DFT results

At the r2SCAN level, Ca2Mg2In [I4/mmm] shows a mean atomic volume of 28.2 Å³/atom.
At the r2SCAN level, Cu6AlSn [Pmm2] shows a mean atomic volume of 13.1 Å³/atom.